First-principles data

Q: What does the Bethe-Salpeter equation (on r²SCAN's bands) give for Ba3SrNb2O9 (barium strontium niobium oxide) (space group P63/m) (gap: G0W0)?
A: The Bethe-Salpeter binding energy E_b of the first singlet exciton is 1.358 eV, the energy of the first bright exciton relative to the lowest singlet exciton is 531 meV, the offset above S_1 of the lowest singlet exciton that is not optically dark is 251 meV, the total oscillator strength f_tot of the first bright exciton is 0.30 per nm³, the oscillator strength f of the lowest-energy bright exciton, maximized over light polarization is 0.9 per nm³ and the exciton singlet–triplet splitting is 113.7 meV.